When an O atom (bonded to 1 In, 1 Ga and 1 Zn; 3.34 Å from the defect) at an O vacancy (charge +2; the missing O was bonded to 1 In, 1 Ga and 2 Zn; nearest metals In at 2.2 Å, Ga at 2.4 Å, Zn at 2.4 Å, Zn at 2.5 Å and In at 3.6 Å) in melt-quenched amorphous InGaZnO4 (quench rate 270 K/ps) is calculated with r2SCAN (remark: not checked against measurements; a learned potential made the glass; without the cell's charged background, about 0.2 eV higher per unit of positive charge; with the core hole its sign may differ), the initial-state O 1s binding-energy shift (relative to its element's mean in the defect-free film) is 0.36 eV and the initial-state O 1s binding-energy shift (relative to the same atom without the defect) is 0.00 eV.